Formula & Space group & Case & Method & Result \\
\hline
Mg2VO4 & Fd-3m & +1.2% shear strain between [001] and [110] & LDA & maximum atom-resolved spin moment 0.920 μB; strain energy 0.334 meV atom⁻¹; stress in shear 1.101 GPa \\
PbFeVO$_{5}$ (lead iron vanadium oxide) & #12 & - & PBE+U & maximum atom-resolved spin moment 4.250 μB \\